DFT results

At the r²SCAN+rVV10 level, CuSc3O in Pm-3m, #221 shows a mean surface energy of the equilibrium shape of 1.468 J/m², a flatness of the equilibrium shape of 1, an elongation of the equilibrium shape of 1 and a formation energy of a 5 nm particle of -1.208 eV per atom.
According to r2SCAN, AlInO3 in C2/m, #12 has a mean surface energy of the equilibrium shape of 0.966 J/m², a share of the equilibrium shape on its main form of face of 48 %, a flatness of the equilibrium shape of 2.13, an elongation of the equilibrium shape of 1.16, a sphericity of the equilibrium shape of 0.79 and a formation energy of a 5 nm particle of -2.436 eV per atom.
According to r²SCAN+rVV10, Sn3LiTe4 in Cmmm, #65 has a mean surface energy of the equilibrium shape of 0.38 J/m², a flatness of the equilibrium shape of 1.02, an elongation of the equilibrium shape of 1.08, a sphericity of the equilibrium shape of 0.93 and a formation energy of a 5 nm particle of -0.338 eV per atom.
At the r2SCAN level, GaFeMn4 in Cm, #8 shows a mean surface energy of the equilibrium shape of 1.70 J/m², a share of the equilibrium shape on its main form of face of 29 %, a flatness of the equilibrium shape of 1.02, an elongation of the equilibrium shape of 1.071, a sphericity of the equilibrium shape of 0.94 and a formation energy of a 5 nm particle of 0.103 eV per atom.
At the r²SCAN+rVV10 level, CdCu2GeTe4 in I-4, #82 shows a mean surface energy of the equilibrium shape of 0.50 J/m², a share of the equilibrium shape on its main form of face of 24 %, a flatness of the equilibrium shape of 1, an elongation of the equilibrium shape of 1.09, a sphericity of the equilibrium shape of 0.96 and a formation energy of a 5 nm particle of -0.075 eV per atom.
At the r²SCAN+rVV10 level, PbGe3 in P-4m2 shows a mean surface energy of the equilibrium shape of 0.72 J/m², a share of the equilibrium shape on its main form of face of 52 %, a flatness of the equilibrium shape of 1.05, an elongation of the equilibrium shape of 1, a sphericity of the equilibrium shape of 0.95 and a formation energy of a 5 nm particle of 0.341 eV per atom.
At the r²SCAN+rVV10 level, ScTeSe in P-1, #2 shows a mean surface energy of the equilibrium shape of 0.40 J/m², a share of the equilibrium shape on its main form of face of 35 %, a flatness of the equilibrium shape of 1.509, an elongation of the equilibrium shape of 1.41, a sphericity of the equilibrium shape of 0.85 and a formation energy of a 5 nm particle of -1.313 eV per atom.
At the r2SCAN level, Ga3Sc10Sb3 in Pmm2, #25 shows a mean surface energy of the equilibrium shape of 1.30 J/m², a share of the equilibrium shape on its main form of face of 24 %, a flatness of the equilibrium shape of 1.196, an elongation of the equilibrium shape of 1.02, a sphericity of the equilibrium shape of 0.96 and a formation energy of a 5 nm particle of -0.587 eV per atom.
According to r²SCAN+rVV10, AlCo4Fe in P3m1, #156 has a mean surface energy of the equilibrium shape of 2.734 J/m², a flatness of the equilibrium shape of 1.01, an elongation of the equilibrium shape of 1, a sphericity of the equilibrium shape of 0.95 and a formation energy of a 5 nm particle of 0.019 eV per atom.
At the PBEsol level, CuHg2GaSe4 in I-42m shows a mean surface energy of the equilibrium shape of 0.291 J/m², a share of the equilibrium shape on its main form of face of 34 %, a flatness of the equilibrium shape of 1.15, an elongation of the equilibrium shape of 1, a sphericity of the equilibrium shape of 0.93 and a formation energy of a 5 nm particle of -0.259 eV per atom.
At the PBEsol level, Bi2SnHg in Pmmn, #59 shows a mean surface energy of the equilibrium shape of 0.403 J/m², a share of the equilibrium shape on its main form of face of 21 %, a flatness of the equilibrium shape of 1.07, an elongation of the equilibrium shape of 1, a sphericity of the equilibrium shape of 0.94 and a formation energy of a 5 nm particle of 0.129 eV per atom.
According to r2SCAN, Ga2MgGeN4 in Pmn2_1, #31 has a mean surface energy of the equilibrium shape of 1.995 J/m², a share of the equilibrium shape on its main form of face of 36 % and a flatness of the equilibrium shape of 1.06.
According to r²SCAN+rVV10, ZnBeGe2As4 in I-4, #82 has a mean surface energy of the equilibrium shape of 0.991 J/m², a share of the equilibrium shape on its main form of face of 31 %, a flatness of the equilibrium shape of 1, an elongation of the equilibrium shape of 1.01, a sphericity of the equilibrium shape of 0.96 and a formation energy of a 5 nm particle of -0.059 eV per atom.
At the r2SCAN level, RbTaP2O8 in C2/m, #12 shows a mean surface energy of the equilibrium shape of 0.47 J/m², a share of the equilibrium shape on its main form of face of 54 %, a flatness of the equilibrium shape of 3.188, an elongation of the equilibrium shape of 1.09, a sphericity of the equilibrium shape of 0.72 and a formation energy of a 5 nm particle of -2.598 eV per atom.
According to r2SCAN, cupromolybdite (Mo2Cu3O9) has a mean surface energy of the equilibrium shape of 0.422 J/m², a share of the equilibrium shape on its main form of face of 44 %, a flatness of the equilibrium shape of 1.06, an elongation of the equilibrium shape of 1.86 and a formation energy of a 5 nm particle of -1.462 eV per atom.
At the r²SCAN+rVV10 level, In2Mg3Sc3 in R3m, #160 shows a mean surface energy of the equilibrium shape of 1.198 J/m², a flatness of the equilibrium shape of 1.04, an elongation of the equilibrium shape of 1, a sphericity of the equilibrium shape of 0.96 and a formation energy of a 5 nm particle of -0.091 eV per atom.